Simulation summary

[HSE06] rhombohedral BiScS₃ (R3c), -0.8% uniaxial strain along [1-100] (remark: without LO-TO splitting): highest zone-center phonon frequency = 344 cm-1
[vdW-DF3-opt1] cubic Cu₇Te (Fm3̄m), on the lattice of Pd7Te: density of states within about 0.2 eV of the Fermi level = 0.384 states/eV per atom
[r²SCAN-L] orthorhombic IrTi₅ (Cmmm): formation energy = -0.36 eV/atom
[PBEsol] orthorhombic SnGe₂O₆ (Ima2): hole mass (harmonic mean over directions) = 2.896 m_e
[HSE06] GaAlSb2 (P2/m): calculated smallest direct gap = 0.536 eV
[PBEsol] Mg4ZnS4Te (Imm2): elastic Debye temperature = 282.4 K
[r²SCAN+D3(BJ)] rhombohedral Zn₃CdSiO₆ (R3m): mean electron effective mass = 0.22 m_e
[PET-OMat-S (machine-learned potential)] triclinic GaInCuAuTe₂Se₂ (P1): transverse speed of sound in a polycrystal = 1.694 km/s, elastic Debye temperature = 185.8 K
[PBEsol] monoclinic Na₃H₃I₂ClBr₃ (Cm): highest zone-centre vibration of the computed cell = 2109 cm⁻¹
[r²SCAN] orthorhombic CoZnTi₄N₂ (Amm2): density of states within about 0.2 eV of the Fermi level = 0.567 states/eV per atom
[PBEsol] rhombohedral TlLuTe₂ (R3̄m): elastic constant C33 = 62.61 GPa, elastic constant C44 = 31.91 GPa, Poisson's ratio (Hill average) = 0.245, longitudinal speed of sound in a polycrystal = 2.861 km/s, transverse speed of sound in a polycrystal = 1.662 km/s, elastic Debye temperature = 172.9 K
[MACE-MPA-0 (machine-learned potential)] K2LiNbO4 (I-4) (remark: doubtful: it relaxed to a cell whose proportions differ from the given one's by over 8%): shear modulus (Hill average) = 13.19 GPa, Young's modulus (Hill average) = 35.63 GPa, elastic constant C11 = 69.09 GPa, elastic constant C12 = 29.39 GPa, elastic constant C13 = 33.73 GPa, elastic constant C33 = 39.91 GPa
[r²SCAN+rVV10] orthorhombic CoNi (Fddd): volume = 10.5 Å³/atom
[r²SCAN] Sn2TaNbO7 (Cm), +2% uniaxial strain along [001]: lattice constant a = 8.068 Å, lattice constant b = 6.970 Å, lattice constant c = 5.589 Å, density = 6.602 g/cm³, mean distance to the nearest neighbour = 1.938 Å, shortest distance from Sn to its first shell of neighbours = 2.170 Å
[WC] tetragonal Ga₂Ni₄AgCo (I4/mmm): calculated band gap = 0.00 eV
[HSE06] Ag6AsPS8 (Pm), -0.8% uniaxial strain along [100]: volume = 22.5 Å³/atom
[PET-OMAD-S (machine-learned potential)] monoclinic Si₂SO₃ (C2): bulk modulus = 27 GPa
[HISS] monoclinic Be₂Li₃NaTe₃S (Cm) (remark: doubtful: the cell and its end members may not have kept one structure): energy of mixing from NaLi3Be2S4 and NaLi3Be2Te4 in the Cm structure = 11.46 meV/atom
[LDA] rhombohedral ZnGeSe₂ (R3m): volume = 22.6 Å³/atom
[PBEsol] tetragonal TiTa₃Zr₄Ge₄ (I4̄2m): bulk modulus = 158 GPa
[PBEsol] Pd4Au (Immm), +1% biaxial strain in the (010) plane: density of states within about 0.2 eV of the Fermi level = 1.805 states/eV per atom, energy relative to the unstrained cell = 1.036 meV/atom, mean in-plane stress, positive in tension = 0.987 GPa
[PET-OMat-S (machine-learned potential)] hexagonal NaBC (P6̄m2): elastic constant C44 = 46.95 GPa, Poisson's ratio (Hill average) = 0.191, longitudinal speed of sound in a polycrystal = 10.27 km/s, transverse speed of sound in a polycrystal = 6.345 km/s, elastic Debye temperature = 978.8 K
[PBEsol] orthorhombic GaB₄N₃P₂ (Imm2): bulk modulus = 206 GPa
[HSE06] orthorhombic CaSiO₃ (Cmcm): calculated smallest direct gap = 5.689 eV
[PBEsol] CsHS (P21/m): volume = 29.5 Å³/atom
[r²SCAN] monoclinic Zn₂Au₂MgBa (C2/m): density of states within about 0.4 eV of the Fermi level = 0.433 states/eV per atom
[r²SCAN] NbNiSi (I4/mmm): volume = 13.5 Å³/atom
[r²SCAN+rVV10] tetragonal CoAl₂ (P4/mmm): formation energy = -0.35 eV/atom
[PBEsol] MgCdHg2S4 (I-42m): hole mass (harmonic mean over directions) = 0.244 m_e, shear modulus (Hill average) = 16.50 GPa, Young's modulus (Hill average) = 45.33 GPa, elastic constant C11 = 72.74 GPa, elastic constant C12 = 54.59 GPa
[optPBE-vdW] tetragonal Au₂TiHf (P4mm): lowest optical phonon at the zone centre (negative if imaginary) = 91.52 cm⁻¹
[r²SCAN] tetragonal Cu₂OSe (I4̄2d): lowest optical phonon at the zone centre (negative if imaginary) = 27.85 cm⁻¹
[r²SCAN] tetragonal Cd₃La₂Ca (P4/mmm) (remark: without LO-TO splitting): highest zone-center phonon frequency = 151 cm-1